Computed values

r2SCAN+rVV10 predicts that the band of the bend of OH bonded to two Hf (the lower in wavenumber of 2 such; one mode per cell) at the reacting site before the step O-H* + SiMe2(NMe2)2 → O-SiMe2(NMe2)* + HNMe2 on hydroxylated m-HfO₂(1̄11) with 2.3 terminal and 2.3 bridging OH groups per nm² (1.3 nm² surface cell) (remark: such values missed their lab check in r2SCAN+rVV10) has an ω_harm of 943 cm-1 and a ν̃_harm with H replaced by ²H of 686 cm-1.
scalar-relativistic LDA predicts that an isolated neutral C–Nb atom pair (lowest unrestricted SCF solution located) (remark: unlike r2SCAN's) has a net unpaired electron count at an internuclear distance of 0.4 Å of 1, a net unpaired electron count at an internuclear distance of 0.45 Å of 1 and a net unpaired electron count at an internuclear distance of 0.5 Å of 1.
r2SCAN with HSE06 band edges + a polaron self-interaction correction gives a substitutional hydrogen impurity at the oxygen site (H_{O}) in polar orthorhombic ZrO₂ (substitutional site 4a, first coordination shell 3 × Zr and 1 × O, average site-to-neighbour distance 2.23 Å) (remark: the carriers may be the host's own; a charge may not be stable; such peaks were too low in GaN; this method missed its lab check on levels) a PL peak position for radiative hole capture by the 0 charge state of 3.94 eV.
r2SCAN + transition-state theory with a kT/h prefactor predicts that three-coordinated Si bonded to one Ge, one O and one Si near the interface of HfO₂/SiO₂ on Si₀.₇₅Ge₀.₂₅(001) biaxially strained to Si (0.6 Å into the Si0.75Ge0.25 from interface 1, the upper (001) face of Si0.75Ge0.25 against SiO2, total charge 0, reaction: Si-H + H2O → Si-OH + H2) (remark: one path at one site in one model; the products have a lower arrangement; not checked against measurements) has a base-10 logarithm of the reverse rate constant (s⁻¹) including zero-point energy at 125 °C of -7.9 and a base-10 logarithm of the reverse rate constant (s⁻¹) including zero-point energy at 400 °C of 0.8.
r2SCAN meta-GGA gives interstitial Ar in Cu (Fm-3m) (most stable site, Ar takes a site of Cu and pushes that atom out, Ar next to 13 Cu, host Cu displaced off the lattice sites) a minimum Ar-Cu distance of 2.67 Å and an Ar–vacancy distance (vacancy on the nearest ideal Cu site) of 0.00 Å.
DFT (PBEsol) gives the band of the antisymmetric deformation of CH3 bonded to C (mixed with the antisymmetric deformation of CH3 bonded to N; scissor of CH2 bonded to C and N; 10 modes per cell) at the reacting site after the step Hf(NEtMe)4 → Hf(NEtMe)3* + NEtMe* on bare β-Si3N4(0001) (1.5 nm² cell) (remark: such values missed their lab check in r2SCAN+rVV10; the product may have lower forms) a harmonic vibrational frequency (intensity-weighted average) of 1398 cm-1.
rev-vdW-DF2 gives the elementary step NH₂N* → NHN* + H* at the Hf/N-terminated (100) surface of HfN (remark: the program warned about an electronic state) a d(N–H) at the transition state for the bond being cleaved of 1.49 Å, a magnitude of the imaginary frequency at the transition state in the rigid-slab approximation of 1116 cm-1, a net Bader charge of the adsorbate at the transition state of -1.23 e and a ZPE difference between transition state and initial state of -0.20 eV.
PBEsol on r2SCAN geometries predicts that the γ-line for a rigid shift of 1/2[11̄0] on the (111) plane of Pt3 Ti1 (Pm3̄m) (slip between atomic layers separated by 2.26 Å) (remark: not checked against measurements) has an unstable stacking fault energy γ_usf with relaxation only normal to the slip plane of 850 mJ/m² and a generalized stacking fault energy (GSFE) at the end of the slip path, relaxed only normal to the fault plane of 372 mJ/m².
harmonic transition-state theory on r2SCAN+rVV10//rev-vdW-DF2 gives the reaction CH2NCH* → CH2N* + CH* on Si-terminated tetragonal MoSi2(112) (remark: the same calculation in rev-vdW-DF2 missed its lab check on barriers; the surface itself rearranges) a log10 of the forward rate coefficient in s⁻¹ at 200 °C of -1.8, a log10 of the forward rate coefficient in s⁻¹ at 300 °C of 0.8, a log10 of the forward rate coefficient in s⁻¹ at 400 °C of 2.7 and a 300 °C reverse rate constant per site at unit coverages, log10(k/s⁻¹) of -5.2.
transition-state theory on r2SCAN+rVV10 (no better than guessing on published processes) gives the initial uptake of bis(acetylacetonato)dicarbonylruthenium after the inhibitor aniline (100 Pa; a layer with a one-molecule gap in each cell wherever it stays) on clean Ru(0001) compared with amorphous SiO₂ with an OH density of 4.1 nm⁻² (precursor supplied at 10 Pa) (remark: this method missed its lab check on sticking probabilities; first steps on ideal surfaces, not a film's selectivity; one patch of a glass that a learned potential made; the slab has a lower form; this approach missed its lab check on selectivity; uptake on Ru(0001) may be too high; uptake on SiO2 is rough) a log10 of the uptake rate ratio of Ru(0001) to SiO₂ at 250 °C of 11.9 and a log10 of the uptake rate ratio of Ru(0001) to SiO₂ at 350 °C of 10.4.
RPBE on r2SCAN+rVV10 geometries gives tetragonal (P4mm) PbTiO₃(001) sandwiched between short-circuited Pt(001) electrodes (17 cation planes thick, ending in PbO, fcc Pt strained to fit the film, abrupt single-domain model, with Sr in place of all the outermost cations at its top interface, polarized away from the top interface) (remark: not checked against measurements) an E_z in the film (+z along the out-of-plane polarization) of -2.0 MV/cm.
scalar-relativistic r2SCAN gives an isolated pair of neutral Ta atoms (lowest electronic state found, the interaction energy over the bare nuclei's repulsion) (remark: not checked against measurements; lacks spin-orbit coupling, which matters here) a screening function at an interatomic distance of 1.8 Å of -1.24e-05 and a screening function at an interatomic distance of 2 Å of -8.99e-05.
r2SCAN meta-GGA gives CoSn-type RhPb (remark: not checked against measurements; the lattice has imaginary phonons at 295 K in one or more functionals) an area fraction of open FS sheets of 89 % and a relative Fermi surface area of closed electron-like pockets of 11 %.
LAK on r2SCAN geometries predicts that an In atom (neighbours O at 2.12, 2.12, 2.22, 2.23 and 2.41 Å; H at 1.78 Å; nearest metal Ga at 3.33 Å; 1.78 Å from the defect) at an O vacancy holding two H (charge 0; as two H on metals; the missing O was bonded to 3 In; nearest metals In at 2.0 Å, In at 2.2 Å, In at 2.3 Å, Ga at 3.0 Å and Zn at 3.1 Å) in amorphous indium gallium zinc oxide with an atomic ratio of In:Ga:Zn = 4:2:3 (remark: such values missed their lab check, which had only other elements; a learned potential made the glass) has a ¹¹⁵In quadrupolar coupling constant C_Q of 277 MHz and an asymmetry η_Q of the quadrupole coupling tensor of 0.85.
r2SCAN+rVV10 predicts that one Cs atom on free-standing graphene with a single C vacancy whose 3 rim atoms are replaced by N (at the transition state for passing through) has a distance from the sheet's mid-plane of 0.06 Å, an electrons lost by Cs according to Bader charge analysis of 0.84 e, a Hirshfeld moment on Cs of 0.12 Bohr magnetons, a total magnetization of 2 Bohr magnetons, a minimum Cs–N distance of 2.54 Å and a minimum Cs–C distance of 2.56 Å.
binary-encounter-Bethe (BEB) theory on Hartree-Fock orbitals with an ωB97M-V threshold gives gaseous Ta(NH2)3 (name: triamidotantalum) (remark: not checked against measurements; Hartree-Fock's electronic state may differ from DFT's) a total EI cross section (8 eV) of 1.10 Å², a total EI cross section (10 eV) of 1.99 Å², a total EI cross section (12 eV) of 2.95 Å², a total EI cross section (15 eV) of 4.58 Å², a total EI cross section (20 eV) of 7.26 Å² and a total EI cross section (30 eV) of 10.8 Å².